Calculated properties

According to one-shot HSE06 on r2SCAN+rVV10 orbitals and geometries, a free-standing (001) film of 6 cation layers cut from antipolar orthorhombic (Pbca) Hf0.5Zr0.5O2 (indexed on a 10.0 × 5.2 × 5.1 Å cell, Hf and Zr in alternate planes, bare, doped with 2 Gd for Hf and 1 O vacancy per 53 Å² cell, dopants in the outermost cation layer) (remark: the same calculation in r2SCAN+rVV10 missed its lab check; includes a lasting rearrangement of the host; the doped film is only metastable with the dopants in the middle; includes a rearrangement of a face with the dopants in the middle) has an E_seg vs. mid-film position (negative = favourable) of -0.586 eV per Gd.